DFT results

Task: estimate the r2SCAN result for Co<sub>4</sub>MnPr (space group #216).
Answer: density 8.14 g/cm³ and states at Fermi level 1.18 per eV per atom

Task: estimate the r2SCAN result for CsCaRh4As4 (space group P4/mmm).
Answer: density 6.89 g/cm³, cohesive energy 4.38 eV/atom and states at Fermi level 0.553 per eV per atom

Task: estimate the r2SCAN result for V<sub>4</sub>SiSb<sub>2</sub> (space group #140).
Answer: density 6.66 g/cm³, cohesive energy 4.46 eV/atom and states at Fermi level 0.63 per eV per atom

Task: estimate the r²SCAN+D4 result for Cd<sub>2</sub>LiTe<sub>2</sub>F<sub>13</sub> (space group #1).
Answer: density 4.65 g/cm³ and energy above competing phases 46 meV/atom

Q: What does PBEsol give for Ru<sub>3</sub>Ca<sub>7</sub> (space group #186)?
A: The density is 3.78 g/cm³ and the states at Fermi level is 0.67 per eV per atom.

Q: What does PBE give for U5Ge3Si (space group P63/mcm)?
A: The density is 12.94 g/cm³, the energy above competing phases is 67 meV/atom, the cohesive energy is 5.44 eV/atom and the states at Fermi level is 2.22 per eV per atom.

Q: What does r2SCAN give for CsSiON (space group #29)?
A: The density is 4.52 g/cm³, the energy above competing phases is -7 meV/atom and the cohesive energy is 5.02 eV/atom.

Q: What does r2SCAN give for SrBaOSe (space group #129)?
A: The density is 4.90 g/cm³, the energy above competing phases is 75 meV/atom and the cohesive energy is 4.91 eV/atom.

Q: What does r2SCAN give for HgZnSe<sub>4</sub>C<sub>4</sub>N<sub>4</sub> (space group #82)?
A: The density is 3.66 g/cm³, the energy above competing phases is 345 meV/atom and the cohesive energy is 4.22 eV/atom.

Q: What does r2SCAN give for tetragonal perovskite NbKO<sub>3</sub>?
A: The density is 4.60 g/cm³ and the cohesive energy is 5.94 eV/atom.
Experiment gives NbKO3 (orthorhombic, Amm2) a density of 4.617 g/cm³.

Task: estimate the rev-vdW-DF2 result for InTlSe<sub>2</sub> (space group #8).
Answer: density 6.43 g/cm³ and energy above competing phases 43 meV/atom
Experiment gives InTlSe2 (tetragonal, I4/mcm) a density of 7.18 g/cm³ (single crystal, 293 K).

Q: What does r2SCAN give for BeLi<sub>2</sub>TeBr<sub>2</sub> (space group #160)?
A: The density is 3.55 g/cm³, the energy above competing phases is 50 meV/atom and the cohesive energy is 3.25 eV/atom.

Q: What does r2SCAN give for CuRbF<sub>4</sub> (space group #140) (nonmagnetic calculation)?
A: The density is 3.64 g/cm³ and the cohesive energy is 3.50 eV/atom.

Task: estimate the r²SCAN+rVV10 result for LiH6AsO6 (space group P1).
Answer: density 3.09 g/cm³, energy above competing phases -3 meV/atom and cohesive energy 3.88 eV/atom

Q: What does r2SCAN give for CoVHf<sub>2</sub> (space group #225)?
A: The density is 11.24 g/cm³, the energy above competing phases is 58 meV/atom, the cohesive energy is 5.68 eV/atom and the states at Fermi level is 0.46 per eV per atom.

Q: What does PBE give for SnAlSc<sub>6</sub> (space group #187)?
A: The density is 3.85 g/cm³, the energy above competing phases is 5 meV/atom, the cohesive energy is 4.27 eV/atom and the states at Fermi level is 1.30 per eV per atom.

Q: What does r²SCAN+rVV10 give for CuRu<sub>2</sub>LiAs<sub>2</sub> (space group #99) (nonmagnetic calculation)?
A: The density is 7.67 g/cm³, the cohesive energy is 4.56 eV/atom and the states at Fermi level is 0.296 per eV per atom.

Task: estimate the r2SCAN result for brunogeierite (Fe<sub>2</sub>GeO<sub>4</sub>).
Answer: density 5.60 g/cm³, energy above competing phases 66 meV/atom, cohesive energy 5.06 eV/atom and states at Fermi level 0.48 per eV per atom
As measured, Fe2GeO4 (Fd-3m) has a density of 5.55 g/cm³ (spinel).

Q: What does r2SCAN give for As<sub>2</sub>P<sub>2</sub>Te (space group #19) (nonmagnetic calculation)?
A: The density is 3.92 g/cm³ and the cohesive energy is 2.86 eV/atom.

Q: What does PBE give for FeAgCs<sub>2</sub>F<sub>6</sub> (space group #225)?
A: The density is 4.94 g/cm³, the energy above competing phases is -5 meV/atom and the cohesive energy is 3.83 eV/atom.

Q: What does r2SCAN give for Fe<sub>2</sub>O<sub>3</sub> (space group #5)?
A: The density is 4.94 g/cm³, the energy above competing phases is 42 meV/atom and the cohesive energy is 5.22 eV/atom.
Experiment gives Fe2O3 (R-3c) a cohesive energy of 4.97 eV per atom. Experiment gives Fe2O3 (maghemite) a density of 5 g/cm³ (approximate, natural mineral).

Task: estimate the r2SCAN result for CoLiGe<sub>2</sub> (space group #63).
Answer: density 6.16 g/cm³, energy above competing phases 68 meV/atom, cohesive energy 3.65 eV/atom and states at Fermi level 0.43 per eV per atom

Task: estimate the r²SCAN+rVV10 result for HfBaSe<sub>3</sub> (space group #63).
Answer: density 6.81 g/cm³, energy above competing phases 36 meV/atom and cohesive energy 5.31 eV/atom

Task: estimate the r2SCAN result for MnInOsO6 (space group P-421m, #113).
Answer: density 7.70 g/cm³ and cohesive energy 4.97 eV/atom